Simulation summary

Compound & Space group & System & Functional & Remark & Ionisation energy [eV] \\
\hline
LiGeBiTe3 (11-20) & No. 156 & 8.5 Å thick & HSE06 & - & 4.9 \\
ScIn3GaN5 (11-20) & No. 160 & 5.2 Å thick & HSE06 & - & 5.3 \\
K2Li2SnTe4 & - & (110) film, about 9 Å thick (on the ordered crystal's own axes), with S for the outermost Te & TM & - & 5.4 \\
Li6UO6 (10-11) & No. 166 & 15.5 Å thick & HSE06 & - & 5.7 \\
Rb2O & - & (10-10) surface slab, approximately 14 Å thick, with Na on the outermost Rb sites & HSE06 & - & 3.4 \\
ZnP2 (100) & No. 33 & 13.8 Å thick & HSE06 & - & 5.4 \\
MgCd3Te4 (010) & No. 8 & 6.9 Å thick & HSE06 & - & 6.0 \\
VN & I41md & (110) surface, 6.6 Å film & MVS & - & 3.1 \\
KHgSe (001) & No. 12 & 21.7 Å thick & r²SCAN & - & 3.4 \\
FrNa2AsS4 & I-42m & (100) surface, 3.6 Å film & SCAN+rVV10 & - & 5.5 \\
InRhF6 & C2/m & sheet, 1 layer & r²SCAN-L & - & 7.2 \\
Na2TiO3 & C2/c & (001) surface, 10.0 Å film & TASK & - & 5.1 \\
TlHfSe2Cl & P21/m & (010) surface, 11.3 Å film & r²SCAN & - & 5.7 \\
Tl5Br4I (110) & No. 139 & 13.3 Å thick & r²SCAN & - & 5.4 \\
BeHgS2 & Pmn21 & (100) surface, 5.5 Å film & LDA & - & 6.3 \\
MnBiS2Cl (010) & No. 62 & 3.8 Å thick & PBEsol & not the ground state & 5.3 \\
Li3LaAs2 & - & (10-10) surface slab, ≈11-Å-thick layer & LDA & - & 4.0 \\
K2AgCoH6 (11-20) & No. 164 & 8.4 Å thick & HISS & - & 5.2 \\
CdAlSbSe (11-20) & No. 160 & 6.5 Å thick & HSE06 & - & 5.7 \\
HfTeSe4 & No. 12 & 2D sheet, 1 layer thick & TASK & - & 5.8 \\
SrBiO3 & R-3 & (11-20) surface, 12.2 Å film & HSE06 & - & 5.6 \\
Cu2InAlS4 & I-42m & (100) surface, 5.4 Å film & WC & - & 5.0 \\
MgCu2SiS2Se2 & Fmm2 & (110) surface, 5.5 Å film & r²SCAN & - & 6.0 \\
SrTeO4 (001) & No. 60 & 7.6 Å thick & HISS & - & 8.4 \\
CsI4 (001) & No. 14 & 15.3 Å thick & PBEsol & - & 5.5 \\
Mg2CdHgSe4 & P3m1 & (11-20) surface, 8.6 Å film & LDA & - & 6.0 \\
Mn2Ga2Se5 & P-3m1 & sheet, 2 layers & HSE06 & not the ground state & 4.5 \\
SrPb2Te3 (11-20) & No. 164 & 9.2 Å thick & r²SCAN & - & 4.8 \\
BaSbSe2F & No. 14 & 2D sheet, 2L & rVV10 & - & 5.7 \\
Ca2RhF8 (001) & No. 12 & 8.5 Å thick & r²SCAN & - & 6.4 \\
Na2LiCoH6 (110) & No. 225 & 4.9 Å thick & PBEsol & - & 4.0 \\
KTlO (010) & No. 12 & 5.4 Å thick & HSE06 & - & 3.6 \\